Computed values

Task: estimate the RPBE result for F adatom on a bare Cu(111) slab (coverage 1.14 per nm²).
Answer: minimum F-Cu distance between adsorbate F and surface Cu 2.13 Å